Computed values

With r2SCAN, we obtain for a Zn_{Al} center (site 2 of 3) in ordered In0.5Al0.5N in Cm (1 of 8 replaced) a lattice constant a of 10.79 Å, a lattice constant b of 6.671 Å, a lattice constant c of 7.865 Å, a mean distance from the doped site to its 4 nearest neighbours of 2.062 Å and a change in volume per atom of 0.845 %.

Calculations on a N_{O} center (next to 1 Ru and 2 W) in WRuO5 in Amm2 ((100) biaxial strain ε∥ = -0.75% (ordered-cell indexing), 5% N) with PBEsol yield a lattice constant a of 3.738 Å, a lattice constant b of 3.880 Å, a lattice constant c of 12.20 Å, a mean distance from the doped site to its 3 nearest neighbours of 1.961 Å and a change in volume per atom of 0.050 %.

With PBEsol, we obtain for Cu substituting for Au in Nb3Au2 in I4/mmm (1 in 10) a density of states within about 0.4 eV of the Fermi level of 0.644 states/eV per atom.

With vdW-DF-C09, we obtain for a neutral v_{Zn} center in GaZn2AgO4 in I-42m (32-atom simulation cell) a calculated widest gap near the Fermi level of 0.593 eV and a calculated gap between filled and empty levels of 0.000 eV.

Calculations on Sr8Sn4PO15 in Cmm2 with PBEsol+SOC yield a largest spin moment on one atom of 0.301 μB and a largest orbital moment on one atom, in size of 0.001 μB.

Calculations on a (100)-oriented surface of ordered Mg0.4Cd0.6Te in Imm2 (d_slab = 4.6 Å) with WC (remark: doubtful: it includes the strain energy of another functional's geometry) yield a surface energy of 0.31 J/m2.

With HSE06, we obtain for a Br_{Se} center (site 6 of 8) in a sheet of Pt4HfS2Se8 (1 of 16 replaced) a calculated gap between filled and empty levels of 0.000 eV.

With BEEF-vdW, we obtain for six-layer hexagonal RuBaO3 (remark: doubtful: it includes the strain energy of another functional's geometry) a formation energy of -1.85 eV/atom.

With PBEsol, we obtain for a neutral v_{Al} center in AlRuSr2O6 in Fm-3m (40-atom supercell, referenced to the pure elements) (remark: not the ground state; doubtful) a formation energy of 8.44 eV.

Calculations on TaZr4S10 in C2/m with r2SCAN+D3(BJ) yield a lattice constant a of 31.26 Å, a lattice constant b of 3.597 Å, a lattice constant c of 5.854 Å, a density of 4.371 g/cm³, a mean distance to the nearest neighbour of 2.521 Å and a β of the conventional cell of 90.03 °.

With MACE-MPA-0 (machine-learned potential), we obtain for AuPd3Cr in C2/c (remark: not the ground state) a lowest optical phonon at the zone centre (negative if imaginary) of 55.59 cm⁻¹.

With PBEsol, we obtain for a (100)-oriented surface of Ni4Pd3Co in I4/mmm (d_slab = 9.2 Å) a net magnetic moment of 0.75 μB/atom.

Calculations on a (110)-oriented surface of RhRu4Sc5 in P4/mmm (d_slab = 9.0 Å) with r2SCAN+SOC (remark: doubtful: it includes the strain energy of another functional's geometry) yield a surface energy of 2.02 J/m2.

Calculations on an Au_{W} center in WP2 in Cmc2_1 (x_Au = 25%) with r2SCAN yield a density of states within about 0.4 eV of the Fermi level of 0.305 states/eV per atom.

With PET-MAD-S 1.6 (machine-learned potential), we obtain for a Bi_{W} center in WNb4C2N3 in P-6m2 (1 of 4 replaced) a substitution energy of 5.16 eV.

With r2SCAN+D3(BJ), we obtain for boron-site zinc (site 2 of 2) in BS2 in No. 14 (1-in-8 replacement) a net spin moment of the cell of 1 μB and a largest spin moment on one atom of 0.259 μB.